DFT results

dissociation of adsorbed SiH3Cl into adsorbed SiH2Cl and an adsorbed H atom on Si-terminated PtSi(011) (axes b < a < c) by r²SCAN+rVV10//rev-vdW-DF2 (remark: not checked against measurements) -> ΔE of reaction with adsorbates at infinite separation -1.59 eV
buckled-dimer p(2×2) phase of the clean (100) face of silicon, reaction PH2(tBu) → PH2* + tBu* (PH2(tBu) = (tert-butyl)phosphine), surface cell area 1.18 nm² by rev-vdW-DF2//r²SCAN+rVV10 (remark: not checked against measurements) -> ΔE, separated reactants → adsorbed products -2.69 eV
Al(CH3)3Cl* dissociation to Al(CH3)3* + Cl* at the (111) surface of rhodium by optB88-vdW//rev-vdW-DF2 (remark: this method puts whole depositions too far uphill; a pose with a barely broken bond is lower) -> ΔE of reaction with adsorbates at infinite separation -1.13 eV
amorphous SiO2 with 4.1 OH/nm², reaction O-H* + Si3H8 → O-SiH2(SiH3)* + SiH4, surface cell area 1.45 nm² by HSE06-D3(BJ)//r²SCAN+rVV10 (remark: not checked against measurements; one patch of a glass that a learned potential made; the slab has a lower form) -> ΔE, separated reactants → adsorbed products -1.31 eV, overall reaction energy, separated reactants to separated products -1.13 eV, byproduct desorption energy, E_des 0.18 eV